{"formula": "Br₂Ca₆IN₃", "sg": "P3̄m1, no. 164", "xc": "r2SCAN", "mass per unit volume [g cm⁻³]": 3.72, "energy relative to competing phases [meV atom⁻¹]": 4, "E_coh [eV/atom]": 4.12}